First-principles data

Task: estimate the DD-PBE0 on HSE06 geometries result for As on O's site in monoclinic HfO2 (P21/c) (charge +2, spin 1/2, on the O site with 3 Hf at a mean 2.08 Å, about C1 symmetry, nucleus: Hf with 6 O at 2.02 to 2.29 Å and 1 As at 2.83 Å, 2.83 Å from the atom with the most spin) (remark: this charge is never the stable one; the isotropic part lacks core polarization).
Answer: isotropic ¹⁷⁷Hf hyperfine coupling a 62.6 MHz and axial ¹⁷⁷Hf hyperfine coupling b (A∥ = a + 2b) 9.58 MHz